r²SCAN on rescaled PBEsol geometries gives an unsupported (0001) film with a thickness of 2.38 nm, made of hexagonal Co (P63/mmc, No. 194) (12 atomic layers thick, [11-20] transport direction, T = 300 K) (remark: not checked against measurements) a ballistic conductance per width (Fermi level shifted by -0.2 eV) of 31.0 G₀/nm, a ballistic conductance per width (Fermi level shifted by -0.1 eV) of 31.1 G₀/nm, a ballistic conductance per width (Fermi level shifted by +0.1 eV) of 33.4 G₀/nm and a ballistic conductance per width (Fermi level shifted by +0.2 eV) of 34.8 G₀/nm.
PBEsol ΔSCF on HSE06 geometries gives an O atom (bonded to 2 Ge at 1.74 to 1.77 Å with an angle of 132°; 3.3 Å from the defect's centre; 0.6 Å into the amorphous GeO2 from the interface) at a Ge dangling bond (backed by three Ge) (charge 0; spin moment 1 μB; 0.9 Å into the Ge from the interface) in a stack of GeO2 on Ge(110) (remark: atoms' shifts narrowly missed their lab check; one small model of the interface; the mean of any spin-split line) a core-level O 1s binding-energy shift (relative to the same atom without the defect) of -0.06 eV.
optB88-vdW//rev-vdW-DF2 gives c-[CCH(O)CH2CH2CCHCHCH2]* + O* → c-[CCH(O)CH2CH2CCHCHCH]* + OH* on Rh(100) (remark: not checked against measurements) a reaction energy (each species adsorbed separately) of -0.32 eV.
r²SCAN+rVV10 predicts that rock salt AlN with P on 2.08% of the anion sites (fully relaxed Al48PN47 supercell) has a volume per cation site of 16.75 Å³.
HSE gives H_i near the interface between amorphous Al2O3 and β-Ga2O3(-201) (on the a-Al2O3 side, 4.7 Å from interface 1, bonds: 1 O at charge +1, 2 Al at charge -1) (remark: one site in one model) a net spin moment (charge state 0) of 1 μB, an intrinsic atomic orbital (IAO) charge of the H atom (charge state 0) of 0.06 e and a largest Hirshfeld spin of one atom, on H (charge state 0) of 0.47 μB.
ωB97M-V//r²SCAN+rVV10 gives N2 on the bare GaAs(110) surface (not dissociated, surface concentration 0.74E14 cm-2) (remark: the same calculation in r2SCAN+rVV10 missed its lab check) an adsorption energy (negative if bound) of -0.20 eV.
RPBE ΔSCF on r²SCAN+rVV10 geometries gives a C atom (bonded to O and Co, and to Ir of the surface; one of 2 alike) of intact adsorbed dicobalt hexacarbonyl tert-butylacetylene on 0.25 ML O(fcc)/Ir(111)-(2×2) (coverage = 0.98/nm2) (remark: not checked against measurements; at best metastable, as a reacted form is lower) a core-level C 1s binding-energy shift (relative to C bonded to O and Co in gaseous CCTBA, a mean over 6 such atoms, after adding the adsorbate-free surface's work function) of -1.81 eV.
GGA-PBEsol gives silver diffusing along a symmetric Σ3 (111)[1-10] tilt boundary in FCC copper (remark: the same calculation in r2SCAN missed its lab check) an activation energy including any defect formation (along [1-10]) of 1.90 eV, an activation energy including any defect formation (along [11-2]) of 1.90 eV, an activation energy in the easiest direction minus the bulk's of -0.02 eV and an activation energy in the easiest direction minus the bulk's, plus the segregation energy of -0.02 eV.